Calculated properties

Formula, Case, Theory, Remark, Result
gas-phase ion-pair formation e⁻ + NEt3 → CH3CH2N(CH2)CH2CH3⁺ + CH3⁻ + e⁻, parent molecule: triethylamine, ωB97M-V//ωB97X-D3(BJ), not checked against measurements, thermochemical threshold at 0 K 8.57 eV
dissociation of adsorbed AlH2(N(CH3)2) into adsorbed AlH(N(CH3)2) and an adsorbed H atom on the Al/Co-terminated (110) surface of CoAl, -, rev-vdW-DF2, this method missed its lab check, "energy barrier for the surface reaction from the adsorbed initial state 0.01 eV; Ea,app (from the gas-phase reactant) -3.54 eV"
the aqueous cleavage of the Si-O bond of Si(CH3)2(OH)-OSi(OH)3 (a cluster model of a low-k organosilicate) by HF with H3O⁺, "3 further explicit waters, etchant at 1 mol/L, its parts already together, an alternative to the lowest path found, associative path", ωB97M-V/SMD//B3LYP-D4, this method missed its lab check, Gibbs free energy of activation ΔG‡ at 25 °C for the greatest climb from the reactants or any previously reached minimum 83.2 kJ/mol
reaction Sc(cyclo[CCHCHCHCH])CpCl* → ScCpCl* + cyclo[CCHCHCHCH]* on Al/Sc-terminated Al3Sc(111), -, optB88-vdW//rev-vdW-DF2, this method puts whole depositions too far uphill, reaction energy with each species adsorbed separately 0.24 eV
"hydroxylated monoclinic HfO2(-111), with 2.3 terminal OH and 2.3 bridging OH per nm²", "O atom (bonded to Ru, and to Hf of the surface; one of 2 alike) of intact adsorbed RuO4, coverage 0.76 per nm²", r²SCAN+rVV10, -, interatomic distance between bonded O and Ru atoms 1.81 Å; oxygen–hafnium bond distance to the surface 2.14 Å; perpendicular height above the outermost heavy atom of the adsorbate-free substrate 0.4 Å
the aqueous cleavage of the Si-N bond of Si(NHSiH3)2F-NHSiH3 (a cluster model of silicon nitride) by water (helped by NH4⁺), "3 further explicit waters, etchant at 1 mol/L, an alternative to the lowest path found, associative path", LC-ωPBE-D3(BJ)/SMD//B3LYP-D4, this method missed its lab check; ωB97M-V's Si-N barriers are far below those from measured etch rates, Gibbs free energy of activation ΔG‡ at 25 °C for the greatest climb from the reactants or any previously reached minimum 69.2 kJ/mol
"decomposition SiHCH3* → SiCH3* + H* over MnP-structured RhSi (011), Si termination, axes b < a < c", -, rev-vdW-DF2, not checked against measurements, reaction energy with each species adsorbed separately 0.02 eV
glassy InGaZnO4, "Ga atom (bonded to 4 O; 2.71 Å from the defect) at an O vacancy (charge +2; the missing O was bonded to 1 In and 2 Ga; nearest metals In at 2.1 Å, Ga at 2.6 Å, Ga at 2.7 Å, Ga at 2.8 Å and Zn at 3.0 Å)", r²SCAN, such values missed their lab check; a learned potential made the glass; includes a lasting rearrangement of the glass, gallium-71 quadrupolar coupling C_Q 25.8 MHz; electric field gradient asymmetry parameter 0.31